When SrPt2O4 in P-1 is calculated with DFT-HSE06, the calculated E$_g$ is 0.00 eV. We ran DFT-HSE06 on PbAuF$_4$ in No. 2 and found that its calculated E$_g$ is 2.51 eV.